Calculated properties

Y3AlSe2, (001) film, about 13 Å thick (on the ordered crystal's own axes), with La for the outermost Y / optPBE-vdW / density of states within about 0.2 eV of the Fermi level: 0.224 states/eV per atom